Simulation summary

1. GeSe glass, reaction Ge-Se + H2 → Ge-H + H-Se of one molecule with one Ge-Se bond, at one 2.48 Å bond picked for a low transition state, with the attacked Ge bonded to 2 Se and 2 Ge, and the leaving Se to 2 Ge at an angle of 86° to the bond, before the molecule comes: r2SCAN+rVV10 (remark: a learned potential made the glass) net Bader charge of the germanium atom under attack 0.43 e, leaving Se Bader charge -0.54 e
2. GeS2 glass, reaction Ge-S + H2S → Ge-SH + H-S of one molecule with one Ge-S bond, in the product state after cleavage of one typical Ge–S bond (length 2.26 Å, Ge–S–Ge angle 82°, Ge center bound to 4 S, departing S to 2 Ge): r2SCAN+rVV10 (remark: a learned potential made the glass) net Bader charge of the germanium atom under attack 1.40 e, leaving S Bader charge -0.28 e, Bader charge of the molecule-derived S -0.36 e, partial charge (Bader) on the transferred H -0.02 e